Simulation summary

Ge/In0.5Al0.5As0.125P0.875 on Ge(110) by HSE06 + spin-orbit coupling (remark: this method failed a lab check: barrier for electrons) -> conduction band offset of the second layer with respect to the first layer 0.220 eV
In0.4375Al0.5625P–AlAs0.6875P0.3125 heterointerface on a (001) GaAs substrate by HSE06 + spin-orbit coupling -> conduction band offset of the second layer with respect to the first layer -0.159 eV
GaAs0.1875P0.625Sb0.1875–Al0.4375Ga0.5625P0.625Sb0.375 heterointerface on a (001) GaAs substrate by HSE06 + spin-orbit coupling (remark: the electron barrier from the first layer into the second and hole barrier from the first layer into the second missed their lab checks) -> conduction band offset of the second layer with respect to the first layer -0.110 eV
In0.5625Ga0.4375P–GaP0.625Sb0.375 heterointerface on a (001) In0.0625Al0.9375P substrate by HSE06 + spin-orbit coupling (remark: the electron barrier from the first layer into the second and hole barrier from the first layer into the second missed their lab checks) -> conduction band offset of the second layer with respect to the first layer -0.080 eV
Al0.1875Ga0.8125As0.375Sb0.625–indium arsenide heterointerface on a (001) InAs substrate by HSE06 + spin-orbit coupling -> conduction band offset of the second layer with respect to the first layer -0.732 eV, computed band gap of the first layer 0.611 eV
Si0.5625Ge0.4375–Si0.90625Sn0.09375 heterointerface on a (110) Si0.75Ge0.25 substrate by HSE06 + spin-orbit coupling (remark: the electron barrier from the first layer into the second missed its lab check) -> conduction band offset of the second layer with respect to the first layer -0.189 eV, valence band offset of the first layer with respect to the second layer 0.114 eV, computed band gap of the second layer 0.852 eV
Al0.9375Ga0.0625P0.375Sb0.625–indium phosphide heterointerface on a (001) InP substrate by HSE06 + spin-orbit coupling (remark: the electron barrier from the first layer into the second and hole barrier from the first layer into the second missed their lab checks) -> conduction band offset of the second layer with respect to the first layer -0.571 eV
GaAs/In0.4375Al0.5625As0.0625P0.9375 on GaAs(001) by HSE06 + spin-orbit coupling -> conduction band offset of the second layer with respect to the first layer 0.178 eV
Al0.375Ga0.625P0.4375Sb0.5625–In0.8125Al0.0625Ga0.125As0.375P0.625 heterointerface on a (001) InP substrate by HSE06 + spin-orbit coupling (remark: the electron barrier from the first layer into the second and hole barrier from the first layer into the second missed their lab checks) -> conduction band offset of the second layer with respect to the first layer -0.705 eV
gallium antimonide–In0.625Al0.375P0.375Sb0.625 heterointerface on a (001) GaSb substrate by HSE06 + spin-orbit coupling -> conduction band offset of the second layer with respect to the first layer 0.041 eV
In0.125Al0.375Ga0.5N–In0.3125Al0.4375Ga0.25N heterointerface on a (0001) GaN substrate by HSE06 + spin-orbit coupling (remark: the electron barrier from the first layer into the second missed its lab check) -> conduction band offset of the second layer with respect to the first layer -0.459 eV
AlAs0.25P0.5Sb0.25–Al0.125Ga0.875P0.625Sb0.375 heterointerface on a (001) InP substrate by HSE06 + spin-orbit coupling (remark: the electron barrier from the first layer into the second and hole barrier from the first layer into the second missed their lab checks) -> conduction band offset of the second layer with respect to the first layer 0.213 eV
GaP0.75Sb0.25–gallium arsenide heterointerface on a (001) GaAs substrate by HSE06 + spin-orbit coupling (remark: the electron barrier from the first layer into the second and hole barrier from the first layer into the second missed their lab checks) -> conduction band offset of the second layer with respect to the first layer -0.297 eV
In0.3125Ga0.6875As0.25P0.75–In0.3125Ga0.6875P heterointerface on a (110) GaAs0.25P0.75 substrate by HSE06 + spin-orbit coupling -> conduction band offset of the second layer with respect to the first layer 0.086 eV
In0.875Ga0.125P0.6875Sb0.3125–In0.5625Ga0.4375As0.75Sb0.25 heterointerface on a (001) GaSb substrate by HSE06 + spin-orbit coupling -> conduction band offset of the second layer with respect to the first layer -0.315 eV, computed band gap of the first layer 0.561 eV
In0.25Al0.75N/Al0.25Ga0.75N on GaN(10−10) by HSE06 + spin-orbit coupling (remark: the electron barrier from the first layer into the second missed its lab check) -> conduction band offset of the second layer with respect to the first layer 0.255 eV
Al0.0625Ga0.9375P0.625Sb0.375/Ge on GaAs(110) by HSE06 + spin-orbit coupling (remark: this method failed a lab check: barrier for electrons) -> conduction band offset of the second layer with respect to the first layer -0.333 eV
In0.25Ga0.75N–In0.25Al0.75N heterointerface on a (0001) In0.3125Ga0.6875N substrate by HSE06 + spin-orbit coupling (remark: the electron barrier from the first layer into the second missed its lab check) -> conduction band offset of the second layer with respect to the first layer 0.682 eV
In0.5Al0.5P–gallium arsenide heterointerface on a (110) GaAs substrate by HSE06 + spin-orbit coupling -> conduction band offset of the second layer with respect to the first layer -0.185 eV; vs lab value: the interface of GaAs with In0.5Al0.5P: conduction band offset = 0.31 eV (In0.5Al0.5P's edge is the higher)
InAs0.6875Sb0.3125–GaAs0.1875Sb0.8125 heterointerface on a (001) GaSb substrate by HSE06 + spin-orbit coupling -> conduction band offset of the second layer with respect to the first layer 0.485 eV, valence band offset of the first layer with respect to the second layer -0.208 eV, computed band gap of the first layer 0.097 eV
In0.4375Al0.5625P–AlAs0.9375Sb0.0625 heterointerface on a (001) GaAs substrate by HSE06 + spin-orbit coupling -> conduction band offset of the second layer with respect to the first layer -0.048 eV, computed band gap of the first layer 2.257 eV
Al0.9375Ga0.0625As/In0.5Al0.4375Ga0.0625P on GaAs(110) by HSE06 + spin-orbit coupling -> conduction band offset of the second layer with respect to the first layer 0.084 eV
In0.125Al0.6875Ga0.1875As0.5625P0.4375–In0.4375Al0.5625P heterointerface on a (001) GaAs substrate by HSE06 + spin-orbit coupling -> conduction band offset of the second layer with respect to the first layer -0.007 eV
In0.625Ga0.375As0.6875Sb0.3125–aluminum antimonide heterointerface on a (001) InAs substrate by HSE06 + spin-orbit coupling -> conduction band offset of the second layer with respect to the first layer 1.117 eV, computed band gap of the first layer 0.216 eV
gallium antimonide–AlAs0.125P0.25Sb0.625 heterointerface on a (001) GaSb substrate by HSE06 + spin-orbit coupling (remark: the electron barrier from the first layer into the second and hole barrier from the first layer into the second missed their lab checks) -> conduction band offset of the second layer with respect to the first layer 0.087 eV
In0.5625Ga0.4375P0.375Sb0.625–Al0.3125Ga0.6875P0.0625Sb0.9375 heterointerface on a (110) GaSb substrate by HSE06 + spin-orbit coupling -> conduction band offset of the second layer with respect to the first layer 0.510 eV, computed band gap of the first layer 0.533 eV
In0.25Al0.75N–In0.375Ga0.625N heterointerface on a (0001) ZnO substrate by HSE06 + spin-orbit coupling (remark: the electron barrier from the first layer into the second missed its lab check) -> conduction band offset of the second layer with respect to the first layer -0.942 eV
In0.25Al0.75As0.125P0.875–In0.0625Al0.9375P0.6875Sb0.3125 heterointerface on a (001) GaAs substrate by HSE06 + spin-orbit coupling -> conduction band offset of the second layer with respect to the first layer -0.030 eV
In0.5625Al0.4375P–In0.3125Ga0.6875As0.8125P0.1875 heterointerface on a (001) InP substrate by HSE06 + spin-orbit coupling -> conduction band offset of the second layer with respect to the first layer -0.656 eV
InP/AlAs0.25P0.3125Sb0.4375 on InP(001) by HSE06 + spin-orbit coupling (remark: the electron barrier from the first layer into the second and hole barrier from the first layer into the second missed their lab checks) -> conduction band offset of the second layer with respect to the first layer 0.449 eV
In0.3125Ga0.6875As0.3125Sb0.6875–InAs0.9375Sb0.0625 heterointerface on a (001) GaSb substrate by HSE06 + spin-orbit coupling -> conduction band offset of the second layer with respect to the first layer -0.512 eV, computed band gap of the first layer 0.315 eV
In0.5Al0.5As0.3125P0.6875–germanium heterointerface on a (110) MgS substrate by HSE06 + spin-orbit coupling (remark: this method failed a lab check: barrier for electrons) -> conduction band offset of the second layer with respect to the first layer -0.186 eV